First-principles data

## ScCu2GaO4 in P-3m1, Zn substituting for Ga, 1 in 4
r2SCAN results
lattice constant a: 3.109 Å
lattice constant c: 11.38 Å
mean distance from the doped site to its 6 nearest neighbours: 2.122 Å
change in volume per atom: 0.856 %